{"formula": "amorphous In-Ga-Zn oxide (In:Ga:Zn = 2:3:1)", "case": "In atom (bonded to 5 O at 2.09 to 2.36 Å), defect-free, quenched sample 1", "xc": "r2SCAN", "remark": "such values missed their lab check, which had only other elements; a learned potential made the glass", "¹¹⁵In C_Q [MHz]": 155, "quadrupolar asymmetry parameter η_Q": 0.61}
{"formula": "gas-phase dissociation GaHMeCl⁺ → GaMeCl⁺ + H", "xc": "ωB97M-V//ωB97X-D3(BJ)", "remark": "not checked against measurements", "dissociation energy at 0 K [eV]": 0.48}